Simulation summary

When Rb₃(OH)₃·2H₂O [Pm, #6] is calculated with HSE, the computed smallest direct gap is 5.64 eV.